Computed values

- BiAsTe3 (P21/m), Ni on Bi's site: the study of a defect (r²SCAN+rVV10, against HSE06's band edges) ΔHf of the defect at EF = E_VBM + Eg/2 in its most favorable growth limit 1.07 eV, defect formation energy at mid-gap on the lowest-energy site under the most favorable growth conditions 1.07 eV